Formula & System & Method & Remark & Result \\
\hline
hydroxylated (101) face of α-cristobalite (SiO2) bearing 4.9 Q³ silanols per nm² & etch step (*O)2SiF2 + HCl(g) + NH3(g) → (*O)SiClF2 + *OH + NH3(g) (HCl breaking the Si-O back bond, with NH3 as the proton's relay; once the site has reacted with 1 HF), 1.63 nm² cell & r²SCAN+rVV10 & not checked against measurements; a better way to the gas may need less & desorption energy E_des of the volatile product 0.76 eV \\
TiN(100) (clean surface) & Cl atom (bonded to Ti of the surface) of reacted SiMe2Cl2 (split into C2H6ClSi (on Ti) and Cl (on Ti)), coverage 0.86 per nm² & PBEsol ΔSCF on r²SCAN+rVV10 geometries & its lab check passed, but had no case like this; other products may be lower & Cl 2p3/2 binding energy (referenced to the Fermi level, calibrated to one measured line) 198.03 eV \\
vdW heterobilayer (top layer MgCl2, bottom layer PtSe2, 0° twist, AbC AbC stacking) & sites lettered from the bottom, anions in capitals, strained to a common lattice & HSE06 on r²SCAN+rVV10 geometries & not checked against measurements & E_VBM(Γ) − E_vac (top side) -5.862 eV; contribution of layer 1 from the bottom to the valence band maximum 100 %; contribution of layer 2 from the bottom to the valence band maximum 0.00 %; E_CBM − E_vac(top) at 0.44 of the way from Γ to M -3.958 eV; layer-resolved CBM weight (layer 1, numbered bottom to top) 99 %; layer-resolved CBM weight (layer 2, numbered bottom to top) 1 % \\
loss of one H atom from adsorbed HCOOH to the Ru(0001) surface, leaving HCOO* and H*, at a PF3 precoverage of 2.9 per nm² & 1.02 nm² cell & harmonic transition-state theory on r²SCAN+rVV10//rev-vdW-DF2 & the same calculation in rev-vdW-DF2 missed its lab check on clean surfaces' barriers & log10 of the forward rate coefficient in s⁻¹ at 200 °C 11.1; log10 of the forward rate coefficient in s⁻¹ at 300 °C 11.5; log10 of the forward rate coefficient in s⁻¹ at 400 °C 11.8; lg(k_rev/s⁻¹) at 300 °C, site-normalised, unit coverages 1.4 \\
the aqueous cleavage of the Si-O bond of Si(OH)2-O in the ring Si(OH)2O(SiH2O)2 (a cluster model of strained SiO2) by two HF & 3 further explicit waters, etchant at 1 mol/L, its parts already together, associative path & PBE0-D3(BJ)/SMD//B3LYP-D4 & this method missed its lab check & Gibbs free energy of the reactant complex relative to the separated reactants at 25 °C 21.7 kJ mol⁻¹; relative Gibbs energy of TS1 (Si-F formation, 25 °C, separated reactants taken as zero) 55.1 kJ mol⁻¹; ΔG(INT) vs. separated reactants (adduct, 25 °C) 42.0 kJ mol⁻¹; free energy of the second transition state (Si–O bond breaking and 3 hydrogen transfers) with respect to the isolated reactants at 25 °C 49.8 kJ mol⁻¹; ΔG of the product complex vs. separated reactants (25 °C) -2.5 kJ mol⁻¹ \\
KNbO3 perovskite & (111) film at -2% biaxial strain, space group R3m & r²SCAN+rVV10 & not checked against measurements & effective number of neighbours coordinating niobium 5.6; Δr_max(Nb) from the ideal site 0.17 Å; Δr_max(O) from the ideal site 0.01 Å \\
single He atom inserted into amorphous WSi2 & mean over cells, without zero-point energy & PBEsol on rescaled r²SCAN geometries & not checked against measurements; for H in metallic glasses such barriers are mostly above the measured ones; a learned potential made the glass & E_a,perm per atom (He gas reference) 3.60 eV \\
near-interface hydrogen interstitial in HfO2/SiO2/strained Si0.75Ge0.25(001) (lattice-matched in plane to Si) & 0.1 Å into the Si0.75Ge0.25 from interface 1, the upper (001) face of Si0.75Ge0.25 against SiO2, bonded to 1 Ge + 1 Si at charge +1, bonded to 1 Si at charge -1, Fermi level at the VBM of Si0.75Ge0.25, against H2 molecules & HSE06 hybrid DFT & one site in one model; not checked against measurements & formation energy (q = +1) 0.46 eV; formation energy (q = 0) 0.96 eV; formation energy (q = -1) 1.66 eV \\